According to HSE06+SOC, the Ge0.625Si0.375/Ge0.0625Si0.9375 interface, strained to Si0.75Ge0.25 (001) has an electron barrier from the first layer into the second of -0.338 eV, a hole barrier from the first layer into the second of 0.502 eV, a calculated first layer's gap of 0.814 eV and a calculated second layer's gap of 0.978 eV.
At the r2SCAN+rVV10 with HSE06 band edges level, a cubic CdSe(110)/hexagonal BN(0001) heterostructure shows a valence offset (film less substrate) of 0.630 eV and a conduction offset (film less substrate) of -3.50 eV.
According to r2SCAN with HSE06 band edges, a CaTa electrode on a-Al2O3 (remark: a learned potential made the glass; doubtful) has a hole barrier of 5.12 eV.
According to r2SCAN+rVV10, Cu(100) on top of LiF(100) (remark: this method failed a lab check: work of separation) has a work of separation of 0.383 J/m².
According to r2SCAN+rVV10, RbCl(100) on top of Na2HgO2(001), fit 4 has a work of separation of 0.265 J/m², a shortest distance across of 2.73 Å and an interface dipole of 0.262 eV.
At the r2SCAN+rVV10 with HSE06 band edges level, a ZnPS3/BiOI heterobilayer (remark: this method failed a lab check: barrier for holes) shows a hole barrier from the lower sheet into the upper of 0.00617 eV.
At the HSE06+SOC level, the Ga0.625In0.375N/In0.0625Al0.8125Ga0.125N interface, strained to ZnO (0001) (remark: this method failed a lab check: barrier for holes) shows a hole barrier from the first layer into the second of 0.678 eV.
According to r2SCAN+rVV10, LiBr(110) on top of Dy2O2Te(103), fit 2 has a work of separation of 0.775 J/m², a shortest distance across of 1.88 Å and an interface dipole of -0.196 eV.